Q: What does harmonic transition-state theory on rev-vdW-DF2 give for the reaction NH3* → NH2* + H* on Ir(211) precovered with 9.1 NH per nm² (1.09 nm² cell) (remark: this method missed its lab check on clean surfaces' barriers)?
A: The log10 of the forward rate constant in s⁻¹ (200 °C) is -0.4, the log10 of the forward rate constant in s⁻¹ (300 °C) is 1.9, the log10 of the forward rate constant in s⁻¹ (400 °C) is 3.6 and the log10 of the reaction probability per collision from the gas (300 °C, if the layer doesn't block it) is -7.3.

Task: estimate the harmonic transition-state theory on r2SCAN+rVV10//rev-vdW-DF2 result for Ru(acac)2(CO)2(ads) → Ru(acac)2(CO)(ads) + CO(ads) on B-precovered Ru(10-15) (10.6 B/nm²) (1.69 nm² cell, acac: acetylacetonate) (remark: the same calculation in rev-vdW-DF2 missed its lab check on clean surfaces' barriers; the surface itself rearranges; the search may have missed a lower arrangement of the layer; DFT didn't follow the whole path; may be too fast, as any rise to the separated fragments isn't counted).
Answer: log10 of the forward rate constant in s⁻¹ (200 °C) 5.7, log10 of the forward rate constant in s⁻¹ (300 °C) 7.1, log10 of the forward rate constant in s⁻¹ (400 °C) 8.0 and log10 of the reaction probability per collision from the gas (300 °C) 0.0

Q: What does harmonic transition-state theory on optB88-vdW//rev-vdW-DF2 give for the elementary reaction cyclo[C(CH3)(SiCl2)CHCHCHCH]_ads → cyclo[C(CH3)(SiCl)CHCHCHCH]_ads + Cl_ads over Si-terminated ZrSi2(021) (axis setting c < a < b) (remark: the same calculation in rev-vdW-DF2 missed its lab check on barriers)?
A: The log10 of the forward rate constant in s⁻¹ (200 °C) is 8.3, the log10 of the forward rate constant in s⁻¹ (300 °C) is 9.0, the log10 of the forward rate constant in s⁻¹ (400 °C) is 9.5 and the log10 of the backward rate constant in s⁻¹ (300 °C, per site at unit coverages) is 4.2.

Q: What does harmonic transition-state theory on r2SCAN+rVV10//rev-vdW-DF2 give for the reaction Ni(tmeda)* → Ni(CH3N(CH3)CH2CHN(CH3)CH3)* + H* on Ni/Si-terminated NiSi(010) (axes b < a < c) (tmeda: tetramethylethylenediamine) (remark: the same calculation in rev-vdW-DF2 missed its lab check on barriers; the barrier may be too low, as DFT didn't follow the whole path; the barrier may be far too high, as the path may not begin at the reactant's lowest pose)?
A: The log10 of the forward rate constant in s⁻¹ (200 °C) is 1.5, the log10 of the forward rate constant in s⁻¹ (300 °C) is 4.0, the log10 of the forward rate constant in s⁻¹ (400 °C) is 5.7 and the log10 of the backward rate constant in s⁻¹ (300 °C, per site at unit coverages) is -2.5.

Q: What does harmonic transition-state theory on rev-vdW-DF2 give for the reaction CoCp2* → Co(Cp)* + (Cp)* on Co/Si-terminated CoSi(100) (remark: this method missed its lab check on barriers; the path may rise further; only an estimate, as no saddle converged)?
A: The log10 of the forward rate constant in s⁻¹ (200 °C) is 0.0, the log10 of the forward rate constant in s⁻¹ (300 °C) is 2.3, the log10 of the forward rate constant in s⁻¹ (400 °C) is 3.9, the log10 of the backward rate constant in s⁻¹ (300 °C, per site at unit coverages) is -13.8 and the log10 of the reaction probability per collision from the gas (300 °C) is -4.2.

Task: estimate the harmonic transition-state theory on optB88-vdW//rev-vdW-DF2 result for the step in which adsorbed NH3 and adsorbed I react to give adsorbed NH2 and adsorbed HI on Co/Si-terminated CoSi2(110) (remark: the same calculation in rev-vdW-DF2 missed its lab check on barriers).
Answer: log10 of the forward rate constant in s⁻¹ (200 °C, per site at unit coverages) -0.7, log10 of the forward rate constant in s⁻¹ (300 °C, per site at unit coverages) 1.5, log10 of the forward rate constant in s⁻¹ (400 °C, per site at unit coverages) 3.1 and log10 of the backward rate constant in s⁻¹ (300 °C, per site at unit coverages) 8.7

Task: estimate the harmonic transition-state theory on RPBE//rev-vdW-DF2 result for the reaction N2O* → N2* + O* on Mo(110) precovered with 10.7 CO per nm² (1.12 nm² cell) (remark: an adsorbed state may be short-lived; the layer rearranges into a higher form than its reference, and a lower one may exist; the reactant is unbound in this method, so this means little).
Answer: log10 of the forward rate constant in s⁻¹ (200 °C) 12.3, log10 of the forward rate constant in s⁻¹ (300 °C) 12.5 and log10 of the forward rate constant in s⁻¹ (400 °C) 12.6

Task: estimate the harmonic transition-state theory on r2SCAN+rVV10//rev-vdW-DF2 result for the reaction Cu(hfac)(vtms)* → Cu(hfac)* + vtms* on Al/Cu-terminated η2-CuAl(001) (axes b < c < a) (hfac: hexafluoroacetylacetonate, vtms: vinyltrimethylsilane, SiC5H12) (remark: the same calculation in rev-vdW-DF2 missed its lab check on barriers; it probably has a faster way to split; only an estimate, as no saddle converged).
Answer: log10 of the forward rate constant in s⁻¹ (200 °C) 6.2, log10 of the forward rate constant in s⁻¹ (300 °C) 7.5, log10 of the forward rate constant in s⁻¹ (400 °C) 8.3, log10 of the backward rate constant in s⁻¹ (300 °C, per site at unit coverages) 3.6 and log10 of the reaction probability per collision from the gas (300 °C) 0.0

Task: estimate the harmonic transition-state theory on rev-vdW-DF2 result for the reaction SiI* + H* → HI* + Si* on Si/Ti-terminated Ti5Si3(0001) (remark: this method missed its lab check on barriers; the program warned about an electronic state; a much lower path may exist; the path's real top is probably higher; only an estimate, as no saddle converged).
Answer: log10 of the forward rate constant in s⁻¹ (200 °C, per site at unit coverages) -13.8, log10 of the forward rate constant in s⁻¹ (300 °C, per site at unit coverages) -8.9, log10 of the forward rate constant in s⁻¹ (400 °C, per site at unit coverages) -5.4 and log10 of the backward rate constant in s⁻¹ (300 °C, per site at unit coverages) 8.6

Task: estimate the harmonic transition-state theory on rev-vdW-DF2 result for the reaction Rh(CH2CHCHCH2)(Cp)* + H* → Rh(CH2CHCHCH2)* + CpH* on Rh(211) precovered with 11.2 H per nm² (lateral cell area: 1.78 nm²) (remark: this method missed its lab check on clean surfaces' barriers; the barrier may be too low, as DFT didn't follow the whole path; DFT didn't follow the whole path; may be too fast, as any rise to the separated fragments isn't counted).
Answer: log10 of the forward rate constant in s⁻¹ (200 °C, per site at unit coverages) 5.6, log10 of the forward rate constant in s⁻¹ (300 °C, per site at unit coverages) 6.9 and log10 of the forward rate constant in s⁻¹ (400 °C, per site at unit coverages) 7.9

Task: estimate the harmonic transition-state theory on optB88-vdW//rev-vdW-DF2 result for the reaction CoCp(CO)2* + O* → Co(CO)2* + cyclo[CH(O)CHCHCHCH]* on Co(0001) (remark: the same calculation in rev-vdW-DF2 missed its lab check on barriers; the path may rise further; a lower path, on which other bonds change too, may exist; only an estimate, as no saddle converged).
Answer: log10 of the forward rate constant in s⁻¹ (200 °C, per site at unit coverages) -17.7, log10 of the forward rate constant in s⁻¹ (300 °C, per site at unit coverages) -12.5, log10 of the forward rate constant in s⁻¹ (400 °C, per site at unit coverages) -8.8 and log10 of the backward rate constant in s⁻¹ (300 °C, per site at unit coverages) -3.1

Q: What does harmonic transition-state theory on optB88-vdW//rev-vdW-DF2 give for Ni(CH2CHCH2)2* → Ni(CH2CHCH2)(CH2CCH2)* + H* on Cl-precovered, Si-terminated NiSi2(111) (7.8 Cl/nm²) (lateral cell area: 1.15 nm²) (remark: the same calculation in rev-vdW-DF2 missed its lab check on clean surfaces' barriers; it may split as it lands; the surface itself rearranges; the layer rearranges into a higher form than its reference, and a lower one may exist; may be too fast, as any rise to the separated fragments isn't counted)?
A: The log10 of the forward rate constant in s⁻¹ (200 °C) is -14.1, the log10 of the forward rate constant in s⁻¹ (300 °C) is -9.6 and the log10 of the forward rate constant in s⁻¹ (400 °C) is -6.5.

Task: estimate the harmonic transition-state theory on rev-vdW-DF2 result for decomposition of adsorbed CH2NH2 to adsorbed CH2 and adsorbed NH2 on Al/Ru-terminated RuAl(110) (remark: this method missed its lab check on barriers; further bonds break past the saddle).
Answer: log10 of the forward rate constant in s⁻¹ (200 °C) 4.9, log10 of the forward rate constant in s⁻¹ (300 °C) 6.4, log10 of the forward rate constant in s⁻¹ (400 °C) 7.4 and log10 of the backward rate constant in s⁻¹ (300 °C, per site at unit coverages) 3.0

Q: What does harmonic transition-state theory on r2SCAN+rVV10//rev-vdW-DF2 give for the reaction Zr(CH3)Cp2Cl* → ZrCp2Cl* + CH3* on Al-terminated D023-ZrAl3(110) (remark: the same calculation in rev-vdW-DF2 missed its lab check on barriers; only an estimate, as no saddle converged)?
A: The log10 of the forward rate constant in s⁻¹ (200 °C) is 6.4, the log10 of the forward rate constant in s⁻¹ (300 °C) is 7.4, the log10 of the forward rate constant in s⁻¹ (400 °C) is 8.2 and the log10 of the backward rate constant in s⁻¹ (300 °C, per site at unit coverages) is 2.1.

Q: What does harmonic transition-state theory on r2SCAN+rVV10//rev-vdW-DF2 give for the reaction Al(CH3)3* → Al(CH3)2* + CH3* on Al-terminated Al3Ta(110) precovered with 5.7 I per nm² (1.4 nm² cell) (remark: the same calculation in rev-vdW-DF2 missed its lab check on clean surfaces' barriers; the layer rearranges into a higher form than its reference, and a lower one may exist; it may split as it lands; only an estimate, as no saddle converged)?
A: The log10 of the forward rate constant in s⁻¹ (200 °C) is 7.8, the log10 of the forward rate constant in s⁻¹ (300 °C) is 8.7 and the log10 of the forward rate constant in s⁻¹ (400 °C) is 9.3.

Q: What does harmonic transition-state theory on rev-vdW-DF2 give for the reaction Al(CH3CH(CH2)CH3)* → Al* + CH3CH(CH2)CH3* on Al-terminated NiAl(100) (remark: this method missed its lab check on barriers; the barrier may be too low, as DFT didn't follow the whole path)?
A: The log10 of the forward rate constant in s⁻¹ (200 °C) is 5.5, the log10 of the forward rate constant in s⁻¹ (300 °C) is 6.7, the log10 of the forward rate constant in s⁻¹ (400 °C) is 7.5 and the log10 of the backward rate constant in s⁻¹ (300 °C, per site at unit coverages) is 4.1.

Q: What does harmonic transition-state theory on RPBE//rev-vdW-DF2 give for SiF2* → SiF* + F* on the Mo/Si-terminated (110) surface of tetragonal MoSi2?
A: The log10 of the forward rate constant in s⁻¹ (200 °C) is 1.6, the log10 of the forward rate constant in s⁻¹ (300 °C) is 3.4, the log10 of the forward rate constant in s⁻¹ (400 °C) is 4.7, the log10 of the backward rate constant in s⁻¹ (300 °C, per site at unit coverages) is 7.8 and the log10 of the reaction probability per collision from the gas (300 °C) is 0.0.

Task: estimate the harmonic transition-state theory on rev-vdW-DF2 result for the reaction Hf(MeCp)2N* + H* → Hf(MeCp)N* + MeCpH* on Hf/N-terminated HfN(100) (MeCpH: 1-methylcyclopentadiene) (remark: this method missed its lab check on barriers; an adsorbate's ring lies on the surface, and has nearly left its metal; the saddle is only one stage's, and another may be higher; the barrier may be far too high, as the path may not begin at the reactant's lowest pose; DFT didn't follow the whole path).
Answer: log10 of the forward rate constant in s⁻¹ (200 °C, per site at unit coverages) -7.4, log10 of the forward rate constant in s⁻¹ (300 °C, per site at unit coverages) -3.9 and log10 of the forward rate constant in s⁻¹ (400 °C, per site at unit coverages) -1.4

Task: estimate the harmonic transition-state theory on r2SCAN+rVV10//rev-vdW-DF2 result for the reaction Ti(N(CH3)2)4* → Ti(CH3NCH2)(N(CH3)2)3* + H* on Si-terminated C54-TiSi2(111) precovered with 7.7 CH3 per nm² (1.82 nm² cell) (remark: the same calculation in rev-vdW-DF2 missed its lab check on clean surfaces' barriers; the surface itself rearranges; may be too fast, as any rise to the separated fragments isn't counted).
Answer: log10 of the forward rate constant in s⁻¹ (200 °C) -7.0, log10 of the forward rate constant in s⁻¹ (300 °C) -3.7, log10 of the forward rate constant in s⁻¹ (400 °C) -1.4 and log10 of the reaction probability per collision from the gas (300 °C, if the layer doesn't block it) -17.3

Task: estimate the harmonic transition-state theory on RPBE//rev-vdW-DF2 result for the SiH2Cl2* → SiH2Cl* + Cl* elementary reaction on Si-terminated PtSi ((011) facet, axes b < a < c) with an Si precoverage of 15.8 per nm² (lateral cell area: 1.58 nm²) (remark: the search may have missed a lower arrangement of the layer; the reactant is unbound in this method, so this means little).
Answer: log10 of the forward rate constant in s⁻¹ (200 °C) 4.6, log10 of the forward rate constant in s⁻¹ (300 °C) 5.9 and log10 of the forward rate constant in s⁻¹ (400 °C) 6.8

Q: What does harmonic transition-state theory on r2SCAN+rVV10//rev-vdW-DF2 give for the reaction Al(CH3CH(CH2)CH3)2(hfac)* → Al(CH3CH(CH2)CH3)2* + hfac* on Al/Cu-terminated θ-CuAl2(101) (hfac: hexafluoroacetylacetonate) (remark: the same calculation in rev-vdW-DF2 missed its lab check on barriers; the surface itself rearranges; DFT didn't follow the whole path)?
A: The log10 of the forward rate constant in s⁻¹ (200 °C) is 2.4, the log10 of the forward rate constant in s⁻¹ (300 °C) is 4.6, the log10 of the forward rate constant in s⁻¹ (400 °C) is 6.1, the log10 of the backward rate constant in s⁻¹ (300 °C, per site at unit coverages) is 6.6 and the log10 of the reaction probability per collision from the gas (300 °C) is 0.0.

Task: estimate the harmonic transition-state theory on optB88-vdW//rev-vdW-DF2 result for the surface reaction PtF6* + H* ⟶ PtF5* + HF* on the Pt(111) slab (remark: the same calculation in rev-vdW-DF2 missed its lab check on barriers; the path may rise further; only an estimate, as no saddle converged).
Answer: log10 of the forward rate constant in s⁻¹ (200 °C, per site at unit coverages) 8.5, log10 of the forward rate constant in s⁻¹ (300 °C, per site at unit coverages) 9.3, log10 of the forward rate constant in s⁻¹ (400 °C, per site at unit coverages) 9.9 and log10 of the backward rate constant in s⁻¹ (300 °C, per site at unit coverages) 0.3

Q: What does harmonic transition-state theory on optB88-vdW//rev-vdW-DF2 give for the reaction Ir(acac)(CO)* → Ir(CO)* + acac* on Si-terminated IrSi(011) (axes b < a < c) (acac: acetylacetonate) (remark: the same calculation in rev-vdW-DF2 missed its lab check on barriers; DFT didn't follow the whole path)?
A: The log10 of the forward rate constant in s⁻¹ (200 °C) is 11.1, the log10 of the forward rate constant in s⁻¹ (300 °C) is 11.4, the log10 of the forward rate constant in s⁻¹ (400 °C) is 11.7 and the log10 of the backward rate constant in s⁻¹ (300 °C, per site at unit coverages) is 13.1.